Simulation summary

r²SCAN-D4/SMD//B3LYP-D4 with 12 explicit outer waters predicts that [Ag(H2O)4]⁺(aq) + C2H3N3(aq) ⇌ [Ag(C2H3N3)(H2O)2]⁺(aq) + 2 H2O (ligand, in any protonation state: 1,2,4-triazole) (remark: the same calculation in ωB97M-V/SMD missed its lab check; the method's mean absolute error on like measurements is 1.9 log units) has a log10 of the binding constant at 25 °C of 0.3.

DLPNO-CCSD(T)/CBS//B3LYP-D4 plus ωB97M-V/SMD solvation with no outer waters predicts that [In(H2O)6]³⁺ + CH4N2O ⇌ [In(CH4N2O)(H2O)5]³⁺ + H2O in water (ligand, in any protonation state: urea) (remark: the same calculation in ωB97M-V/SMD missed its lab check; the method's mean absolute error on like measurements is 9.5 log units) has a log10 of the binding constant at 25 °C of 2.2.

r²SCAN-D4/SMD//B3LYP-D4 with no outer waters gives [In(NH3)4(H2O)2]³⁺ + NH3 ⇌ [In(NH3)5(H2O)]³⁺ + H2O in water (remark: the same calculation in ωB97M-V/SMD missed its lab check; the method's mean absolute error on like measurements is 8.8 log units) a log10 of the binding constant at 25 °C of 4.1.

PBE0-D3(BJ)/SMD//B3LYP-D4 with no outer waters gives the aqueous ligand substitution [CeF3(H2O)3] + F⁻ → [CeF4(H2O)2]⁻ + H2O (remark: the same calculation in ωB97M-V/SMD missed its lab check; the method's mean absolute error on like measurements is 8.8 log units) a log10 of the binding constant at 25 °C of 11.2.